DFT results

Crystal, System, Functional, Remark, Result
(101) surface of α-cristobalite SiO2 with 4.9 Q³ silanols per nm², "reaction O-H* + TiBr4 → O-TiBr3* + HBr (first ligand exchange), simulation box cross-sectional area: 1.63 nm2", rev-vdW-DF2//r²SCAN+rVV10, r2SCAN+rVV10 missed its lab check on barriers, "activation energy from the adsorbed state 0.60 eV; ΔETS (vs. separated reactants) 0.01 eV; activation barrier for the reverse reaction, starting from the adsorbed products 0.61 eV; overall energy barrier including desorption (largest rise from any state to a subsequent one) 0.60 eV"
"Si(100)-(2×1), with one H on each dimer atom", "etch step (*Si)2(*SiH)GeF + HF(g) + H2O(g) → (*Si)(*SiH)GeF2 + *SiH + H2O(g) (HF breaking the Ge-Si back bond, with H2O as the proton's relay; Ge in place of the reacting Si atom), 1.18 nm² cell", HSE06-D3(BJ)//r²SCAN+rVV10, r2SCAN+rVV10 missed its lab check on barriers, activation energy from the adsorbed state 2.02 eV; ΔETS (relative to the separated reactants) 1.08 eV; reverse activation barrier relative to the adsorbed products 1.33 eV